Computed values

Q: What does HISS give for tetragonal SmSF (space group P4/nmm)?
A: The net spin moment is 1.67 μ_B/atom.

Q: What does r2SCAN give for monoclinic TaTiP2 (space group Pc)?
A: The electronic DOS in a window of about ±0.4 eV centered on the Fermi energy is 0.622 states/eV per atom and the excess enthalpy over a mechanical mixture of I41md TiP and I41md TaP is 15.22 meV atom⁻¹.

Q: What does HSE06 give for the (10-10) surface of V3Mo3Sb2 (space group R32) (10.1 Å film)?
A: The workfunction is 4.11 eV.

Task: estimate the MACE-MPA-0 (machine-learned potential) result for Cl substituting for Te (next to 3 Na, 1 Sr and 2 Th) in Na2SrThTe4 (space group P2/m) (1 in 16).
Answer: energy of substitution -0.70 eV

Task: estimate the MACE-MPA-0 (machine-learned potential) result for LuAlTa2O8 (space group P2).
Answer: G_Hill 63.53 GPa, Hill-averaged Young's modulus 170.7 GPa, highest Γ-point phonon frequency of the simulation cell 799.3 cm⁻¹, Poisson's ratio (Voigt–Reuss–Hill average) 0.343, longitudinal sound velocity vl (polycrystalline) 5.670 km/s and polycrystalline transverse sound velocity 2.769 km/s

Task: estimate the PET-MAD-S 1.6 (machine-learned potential) result for the (11-20) face of rhombohedral Ga5N2P2Sb (space group R3m) (7.3 Å film).
Answer: surface energy σ 0.33 J/m^2

Task: estimate the PBEsol result for W_Mo (site 2 of 4) in a sheet of TiMo4S8Se2 (1 in 8) (remark: doubtful).
Answer: E_vac − E_VBM 5.72 eV

Task: estimate the PBEsol result for Fe substituting for Mn in YbMnSb2 (space group P4/nmm) (1 in 8).
Answer: energy of substitution 0.24 eV

Q: What does OFR2 give for V substituting for Ti (site 1 of 2) in TiAl3 (space group I4/mmm) (12.5% V)?
A: The electronic DOS in a window of about ±0.4 eV centered on the Fermi energy is 0.391 states/eV per atom.

Q: What does PBEsol give for Zn substituting for Ge in GeSe2 (space group I-42d) (1 in 10) (remark: doubtful)?
A: The energy of substitution is 1.04 eV.

Task: estimate the BEEF-vdW result for TaNbCo4Ga2 (space group P4/mmm).
Answer: electronic DOS in a window of about ±0.4 eV centered on the Fermi energy 0.418 states/eV per atom, spin polarization P close to the Fermi level 24.22 % and largest local magnetic moment (spin contribution) 1.007 Bohr magnetons

Task: estimate the PBEsol result for Lu_Ba in triclinic Ba2LaRuO6 (space group P-1) (12.5% Lu) (remark: not the ground state).
Answer: a 5.901 angstrom, unit cell dimension b 5.968 angstrom, c 6.003 angstrom, ⟨dNN⟩ (dopant site, 12-fold coordination) 2.850 angstrom and relative change in volume per atom -2.130 %

Task: estimate the r2SCAN result for Cu_Pd⁰ (site 3 of 3) in monoclinic CaPd6Cu6 (space group C2/m) (26-atom cell).
Answer: average nearest-neighbor outward relaxation at the defect site -0.017 angstrom and maximum displacement of a host atom from its unrelaxed position 0.047 angstrom

Task: estimate the PBEsol result for monoclinic Ag2Ga2GeO6 (space group C2/m).
Answer: bulk modulus 121 GPa

Task: estimate the HSE06 result for the (001) face of monoclinic Cd3O2Cl2 (space group P21/c) (8.9 Å film).
Answer: calculated smallest direct gap 3.132 eV

Q: What does HSE06 give for the (10-10) face of rhombohedral MgHfSn2 (space group R-3m) (3.8 Å film) (remark: doubtful: it includes the strain energy of another functional's geometry)?
A: The surface energy σ is 0.91 J/m^2.

Q: What does PBEsol+SOC give for MgMnNi2N (space group P4/mmm)?
A: The calculated bandgap is 0.00 eV.

Task: estimate the r²SCAN+rVV10 result for Ag_Sr⁰ in monoclinic SrYAgSe3 (space group P21/m) (24-atom cell, from the pure elements).
Answer: E_f 5.44 eV

Q: What does HSE06+D3(BJ) give for a neutral Se-on-S antisite (site 3 of 3) in In5GaSe3S3 (space group P1) (36-atom cell, from the pure elements) (remark: doubtful: it includes the strain energy of another functional's geometry)?
A: The E_f is 0.14 eV.

Task: estimate the PBEsol result for V_Sn⁰ (site 1 of 3) in orthorhombic AuCu4Sn3 (space group Pmm2) (32-atom cell, from the pure elements).
Answer: E_f 1.96 eV

Task: estimate the HSE06 result for the (10-10) face of hexagonal Sc2SnN (space group P63/mmc) (14.1 Å film).
Answer: electronic DOS in a window of about ±0.2 eV centered on the Fermi energy 0.443 states/eV per atom

Q: What does HISS give for Au_Ge in monoclinic strontium orthogermanate (space group P21/c) (1 in 4)?
A: The calculated width of the largest electronic gap close to EF is 2.081 eV, the calculated electronic gap between occupied and empty levels is 2.055 eV, the total magnetic moment per cell is 1 Bohr magnetons and the largest local magnetic moment (spin contribution) is 0.400 Bohr magnetons.

Q: What does r2SCAN give for orthorhombic Sr2Al2O5 (space group Ima2)?
A: The E_f is -3.26 eV per atom.

Task: estimate the PET-OMat-S (machine-learned potential) result for V_As⁰ (next to 1 Al and 3 Ga) in monoclinic Ga2AlNAs2 (space group Cm) (36-atom cell, from the pure elements).
Answer: E_f 2.51 eV